Computed values

Within rev-vdW-DF2, CH3CCHC(CH3)O* → CH3CCHCCH3* + O* on Co/Si-terminated CoSi2(110) (remark: not checked against measurements) is found to have a ΔE_rxn (species adsorbed separately) of -1.58 eV.

Si/Ti-terminated C54-TiSi2(131) with one Ti atom at 0.6 Å depth replaced by In (indium atom shifts off its nominal site on relaxing, crystal axes a < b < c) was studied in BEEF-vdW on rescaled rev-vdW-DF2 geometries (remark: the same calculation in rev-vdW-DF2 missed its lab check on pure metals), where its ΔE_sub (In from InH3(g) − 3/2 H2(g), Ti to Ti(s)) equals 0.31 eV and its energy of the impurity at this site relative to the same kind of site 4.6 Å deep (negative means more stable here) equals -1.62 eV.

Within PBEsol on r2SCAN geometries, a zinc-on-silicon substitution in hexagonal C2 Si1 Ti3 (space group P6_3/mmc) (remark: not checked against measurements) is found to have a dissolution energy of Zn with elemental bulk Zn and Si as reference states of 0.93 eV.

Within r2SCAN meta-GGA, a palladium-on-silicon substitution in orthorhombic Si1 Ti1 (space group Pnma) (remark: not checked against measurements) is found to have a dissolution energy of Pd with elemental bulk Pd and Si as reference states of 1.19 eV.

A copper-on-yttrium substitution in YAG (Y3Al5O12) (space group Ia-3d) was studied in r2SCAN with HSE06 band edges (remark: this method missed its lab check on levels), where its zero-phonon line energy E_ZPL for capture of a hole by the defect with charge -2 equals 4.07 eV, its Franck–Condon shift for hole capture at charge -2 equals 1.14 eV, its average phonon energy ⟨ħω⟩ for hole trapping at a defect of charge -2 equals 59 meV, its lower-bound Huang-Rhys factor for capture of a hole by the defect with charge -2 equals 19.2, its classical NMP hole-capture barrier (initial charge state -2) equals 1.89 eV and its emission FWHM at 300 K for hole capture in charge state -2 equals 0.68 eV.

Within r2SCAN meta-GGA, an O vacancy in amorphous In-Ga-Zn oxide (In:Ga:Zn = 3:1:2) (24 sampled sites that can trap electrons, Fermi level at the conduction band minimum) (remark: a learned potential made the glass; not checked against measurements) is found to have a percentage of sites with q = +2 as the lowest-energy charge state of 96 % and a percentage of sites with q = 0 as the lowest-energy charge state of 4 %.

The band of the Mo-N stretch of N bonded to Mo and Si (mixed with the Si-N stretch of N bonded to Mo and Si; twist of NH2 bonded to two Si; one mode per cell) at the reacting site before the step N-MoCl4* + NH3 → N-MoCl3(NH2)* + HCl (earlier: MoCl5 binds at N-H and loses Cl as HCl; one surface proton had also moved) on β-Si3N4(0001) surface terminated with 6.0 NH2 and 6.0 NH per nm² (computational cell 1.5 nm² in area) was studied in r2SCAN+rVV10 (remark: not checked against measurements), where its infrared intensity I⊥ (per cell, field perpendicular to the surface plane) equals 170 km/mol.

Within HSE06 hybrid DFT, a vacant N site with H introduced at the defect near the boundary between Si3N4 and (001)-oriented Si (3.7 angstroms inside the Si3N4 (amorphous) from interface 1) (remark: one site in one model; one charge is only metastable; the glass itself may hold the carrier; the passivant doesn't stay bonded at the defect; its depth differs with its charge; this method missed its lab check) is found to have an Et − Ev (+1/0), Si of -0.38 eV.

polar orthorhombic (Pca21) Hf0.5Zr0.5O2 with Tb on 12.5% of the cation sites and compensating vacancies on 3.12% of the O sites (stress-free, one Hf14Zr14Tb4O62 SQS, homogeneous ferroelectric reversal, oxygen shifting across the cation planes via the Pbcm phase) was studied in r2SCAN meta-GGA (remark: not checked against measurements), where its ferroelectric switching barrier equals 173.2 meV per formula unit, its end-point energy difference of the switching path (final minus initial) at fixed dopant arrangement equals 25.5 meV per formula unit and its spontaneous polarization Ps (half the switched charge along c) equals 70.4 μC/cm2.

The band of the skeletal bend at Al bonded to four O (mixed with the Ga-O stretch of O bonded to Al, Ga and Zn; the higher in wavenumber of 2 such; one mode per cell) at the reacting site after the step O-AlMe(OiPr)* + H2O → O-Al(OH)(OiPr)* + CH4 (earlier: AlMe2(OiPr) monomer binds at O-H and loses Me as CH4) on amorphous InGaZnO4 with 6.9 OH per nm² (1.2 nm² cell) was studied in rev-vdW-DF2 (remark: such values missed their lab check in r2SCAN+rVV10; one small patch, and a learned potential made the glass; the product may have lower forms; less sure, as it couples to atoms that were held), where its ω_harm equals 513 cm^-1.

Within r2SCAN+rVV10, the 8-formula-unit CaTiO3 perovskite supercell with 4 Na substituted for Ca and 4 Ta for Ti (one SQS realization, zero-stress geometry, s.g. P1, a ≤ b ≤ c in pseudocubic notation) (remark: not checked against measurements; the perovskite cell's tilts and polarity may come from its cation order; includes local shifts around the defects) is found to have a mean Ti polar displacement along the a axis of 0.003 Å, an average polar shift of Ti in the b direction of 0.023 Å and an average polar displacement of Ti along c of 0.085 Å.

Within r2SCAN meta-GGA, regular Al–O bond, near-interface, Al2O3 on Ge(001) (0.9 Å into the amorphous Al2O3 from interface 1, the upper (001) face of Ge against Al2O3, total charge 0, reaction: Al-O + H2O → Al-OH + H-O) (remark: one path at one site in one model; an end point may not be fully relaxed; the end is hardly a minimum; not checked against measurements) is found to have an energy of the reaction-path end point relative to the neutral site and H2O at infinite separation of 0.15 eV.